Simulation summary

cubic SrZrO₃ (Pm3̄m) by r2SCAN+rVV10 => magnetization M 0.0 μB/atom
Hf₁₅PdC₈N₈ (P1) by r²SCAN => magnetization M 0.0 μB/atom